At the HSE06 ΔSCF on r²SCAN+rVV10 geometries level, an F atom (bonded to Si of the surface; accepting an H bond from O) of reacted NF3 (split into N (on Si) and 3 × F (on Si)) on OH- and H-passivated Si(100)-2×1 (one of each per dimer, OH lining one side of the row and H the other) (adsorbate coverage of 0.85 per nm²) (remark: other products may be lower) shows a core-level F 1s binding energy (from the vacuum level of the adsorbate-free surface, calibrated to one measured line) of 689.31 eV.

At the RPBE ΔSCF on r²SCAN+rVV10 geometries level, an F atom (bonded to Mo; 3.0 Å above the adsorbate-free surface's top heavy atom) of intact adsorbed MoF6 on pristine (010) facet of Pnma NiSi (smallest lattice constant b) (adsorbate coverage of 0.89 per nm²) (remark: its lab check passed, but had no case like this; the thin slab distorts; the surface is metastable, as it has a lower form; partly dissociated, with a bond stretched by over 18%; at best metastable, as a reacted form is lower) shows a core-level F 1s binding energy (from the Fermi level, calibrated to one measured line) of 684.09 eV.

According to PBEsol ΔSCF on r²SCAN+rVV10 geometries, an F atom (bonded to Ti of the surface; one of 2 alike) of reacted XeF2 (split into Xe (on Ti) and 2 × F (on Ti)) on clean C54 TiSi2(001) surface (adsorbate coverage of 0.64 per nm²) (remark: its lab check passed, but had no case like this; the thin slab distorts; the surface is metastable, as it has a lower form; other products may be lower) has a core-level F 1s binding energy (from the Fermi level, calibrated to one measured line) of 683.83 eV.

At the PBEsol ΔSCF on r²SCAN+rVV10 geometries level, an F atom (bonded to Cl; one of 2 alike) of intact adsorbed ClF3 on amorphous HfO2 with 6.7 OH groups/nm² (adsorbate coverage of 0.84 per nm²) (remark: its lab check passed, but had no case like this; one small patch, and a learned potential made the glass; at best metastable, as a reacted form is lower; less sure, as electrons probably drifted into a level that the hole pulls down) shows a core-level F 1s binding energy (from the vacuum level of the adsorbate-free surface, calibrated to one measured line) of 688.62 eV.

At the PBEsol ΔSCF on r²SCAN+rVV10 geometries level, an F atom (bonded to B, and to Al of the surface) of intact adsorbed BF3 on clean (110)-oriented RuAl surface (adsorbate coverage of 1.00 per nm²) (remark: its lab check passed, but had no case like this) shows a core-level F 1s binding energy (from the Fermi level, calibrated to one measured line) of 685.88 eV.

At the r²SCAN ΔSCF on r²SCAN+rVV10 geometries level, an F atom (bonded to Si of the surface) of reacted CF2 (split into CF (on Co and Si) and F (on Si)) on clean Si-Co-Si trilayer-terminated CoSi2(111) (adsorbate coverage of 0.91 per nm²) (remark: its lab check passed, but had no case like this; other products may be lower) shows a core-level F 1s binding energy (from the Fermi level, calibrated to one measured line) of 685.11 eV.

According to r²SCAN ΔSCF on r²SCAN+rVV10 geometries, an F atom (bonded to Hf) of intact adsorbed HfF4 on clean W(110) surface (adsorbate coverage of 0.88 per nm²) (remark: its lab check passed, but had no case like this) has a core-level F 1s binding energy (from the Fermi level, calibrated to one measured line) of 684.54 eV.

At the r²SCAN ΔSCF on r²SCAN+rVV10 geometries level, an F atom (bonded to 3 Rh of the surface; one of 2 alike) of reacted ClF3 (split into Cl (on Rh) and 3 × F (on Rh)) on bare Rh(111) (coverage 1.01 per nm²) (remark: its lab check passed, but had no case like this; other products may be lower) shows a core-level F 1s binding energy (from the Fermi level, calibrated to one measured line) of 682.62 eV.

According to RPBE ΔSCF on r²SCAN+rVV10 geometries, an F atom (bonded to Mo, and to Ru of the surface; F-Mo 2.10 Å, F-surface Ru 2.19 Å; one of 2 alike) of intact adsorbed MoF6 on bare Ru(0001) (coverage 0.99 per nm²) (remark: its lab check passed, but had no case like this; at best metastable, as a reacted form is lower) has a core-level F 1s binding energy (from the Fermi level, calibrated to one measured line) of 683.24 eV.

According to PBEsol ΔSCF on r²SCAN+rVV10 geometries, an F atom (bonded to W; one of 6 alike) of intact adsorbed WF6 on amorphous Al2O3 with 7.2 OH groups/nm² (adsorbate coverage of 0.90 per nm²) (remark: its lab check passed, but had no case like this; one small patch, and a learned potential made the glass; the surface is metastable, as it has a lower form; a bond of the surface opens; less sure, as electrons probably drifted into a level that the hole pulls down) has a core-level F 1s binding energy (from the vacuum level of the adsorbate-free surface, calibrated to one measured line) of 690.86 eV.

At the r²SCAN ΔSCF on HSE06 geometries level, an added F atom (bonded to 1 C at 1.42 Å; 0.5 Å into the amorphous SiO2 from the interface) at a C dangling bond (backed by three Si) with added F (charge 0; 0.2 Å into the 4H-SiC from the interface) in a stack of 4H-SiC(11-20) with an overlayer of SiO2 (remark: atoms' shifts narrowly missed their lab check; one small model of the interface) shows a core-level F 1s binding energy (from the valence band maximum of 4H-SiC, calibrated to one measured line) of 684.23 eV.

According to r²SCAN ΔSCF on r²SCAN+rVV10 geometries, an F atom (bonded to Hf; one of 2 alike) of intact adsorbed HfF4 on 0.5 ML O(3-fold hollow)/Mo(110)-(2×1) (adsorbate coverage of 0.89 per nm²) (remark: its lab check passed, but had no case like this) has a core-level F 1s binding energy (from the Fermi level, calibrated to one measured line) of 684.91 eV.

At the RPBE ΔSCF on r²SCAN+rVV10 geometries level, an F atom (bonded to C; one of 4 alike) of gaseous tetrafluoroethylene (C2F4) (isolated-molecule calculation) shows a core-level F 1s binding energy (from the vacuum level, calibrated to one measured line) of 694.69 eV and a core-level F 1s binding-energy shift (relative to F bonded to H in gaseous HF) of 0.38 eV.

At the r²SCAN ΔSCF on r²SCAN+rVV10 geometries level, an F atom (bonded to Si; F-Si 1.60 Å; one of 3 alike) of intact adsorbed SiF4 on amorphous Si3N4 with 4.3 NH2 and 4.3 NH per nm² (coverage 0.86 per nm²) (remark: its lab check passed, but had no case like this; one small patch, and a learned potential made the glass; the surface is metastable, as it has a lower form; at best metastable, as a reacted form is lower) shows a core-level F 1s binding energy (from the vacuum level of the adsorbate-free surface, calibrated to one measured line) of 690.54 eV.

At the PBEsol ΔSCF on r²SCAN+rVV10 geometries level, an F atom (in FN; bonded to N; accepting an H bond from O) of reacted NF3 (split into FNO (with O from the slab, with no bond to the surface) and 2 × F (on Si)) on dehydrated a-SiO2 (strained, exposed Si sites, 1.4 free OH nm⁻²) (adsorbate coverage of 0.69 per nm²) (remark: its lab check passed, but had no case like this; one small patch, and a learned potential made the glass; the surface is metastable, as it has a lower form; other products may be lower; less sure, as electrons probably drifted into a level that the hole pulls down) shows a core-level F 1s binding energy (from the vacuum level of the adsorbate-free surface, calibrated to one measured line) of 690.41 eV.

According to PBEsol ΔSCF on r²SCAN+rVV10 geometries, an F atom (bonded to 2 Al of the surface) of reacted SF6 (split into F3S (on Ni) and 3 × F (on Al)) on clean (110)-oriented NiAl surface (adsorbate coverage of 1.08 per nm²) (remark: its lab check passed, but had no case like this; other products may be lower) has a core-level F 1s binding energy (from the Fermi level, calibrated to one measured line) of 684.85 eV.

According to PBEsol ΔSCF on r²SCAN+rVV10 geometries, an F atom (in CF; bonded to C) of reacted CF2 (split into CF (on Ir and O) and F (on Ir)) on Ir(111) with a quarter monolayer of O adsorbed at fcc hollows in a (2×2) pattern (adsorbate coverage of 0.98 per nm²) (remark: its lab check passed, but had no case like this; other products may be lower) has a core-level F 1s binding energy (from the Fermi level, calibrated to one measured line) of 686.08 eV.

According to HSE06 ΔSCF on r²SCAN+rVV10 geometries, an F atom (in ClF; bonded to Cl) of reacted ClF3 (split into ClF (on O) and 2 × F (on Zr)) on ZrO2(-111) (monoclinic, hydroxylated, bridging OH at 4.5 nm⁻²) (adsorbate coverage of 0.75 per nm²) (remark: its lab check passed, but had no case like this; other products may be lower) has a core-level F 1s binding energy (from the vacuum level of the adsorbate-free surface, calibrated to one measured line) of 687.94 eV.

According to PBEsol ΔSCF on r²SCAN+rVV10 geometries, an F atom (in F4S, which has no bond to the surface; bonded to S; one of 2 alike) of reacted SF6 (split into F4S (with no bond to the surface) and 2 × F (on Ti)) on TiN(111) with a mixed O/OH termination (O:OH = 2:1) filling all sites of the next N layer (adsorbate coverage of 1.08 per nm²) (remark: its lab check passed, but had no case like this; an idealized termination; other products may be lower; a charge-transfer final state, so the main line may lie higher) has a core-level F 1s binding energy (from the Fermi level, calibrated to one measured line) of 687.34 eV.

According to HSE06 ΔSCF on r²SCAN+rVV10 geometries, a surface F atom (bonded to 2 Sn; 0.8 Å below the surface's top heavy atom; one of 6 alike) of SnO2(110) (rutile, fluorinated, 4.7 terminal F nm⁻² + 4.7 bridging F nm⁻²) (remark: its lab check passed, but had no case like this) has a core-level F 1s binding energy (from the vacuum level, calibrated to one measured line) of 693.47 eV.

According to r²SCAN ΔSCF on HSE06 geometries, an added F atom (bonded to 1 Si at 1.58 Å; 2.9 Å into the amorphous Si4O5N2 from the interface) at a Si dangling bond (backed by two N and one O) with added F (charge 0; 2.4 Å into the amorphous Si4O5N2 from the interface) in a stack of Si4O5N2/Si(001) (remark: atoms' shifts narrowly missed their lab check; one small model of the interface) has a core-level F 1s binding energy (from the valence band maximum of Si, calibrated to one measured line) of 686.32 eV.

At the PBEsol ΔSCF on r²SCAN+rVV10 geometries level, an F atom (in F5Mo; bonded to Mo, and to Co of the surface; F-Mo 1.94 Å, F-surface Co 2.10 Å; one of 2 alike) of reacted MoF6 (split into F5Mo (on Co) and F (on Co)) on bare Co(0001) (coverage 1.19 per nm²) (remark: its lab check passed, but had no case like this; other products may be lower) shows a core-level F 1s binding energy (from the Fermi level, calibrated to one measured line) of 684.25 eV.

According to PBEsol ΔSCF on r²SCAN+rVV10 geometries, a surface F atom (bonded to Ga; accepting an H bond from N; level with the surface's top heavy atom; one of 6 alike) of GaN(10-10), with one F on each top Ga and one H on each top N (remark: its lab check passed, but had no case like this) has a core-level F 1s binding energy (from the vacuum level, calibrated to one measured line) of 690.45 eV.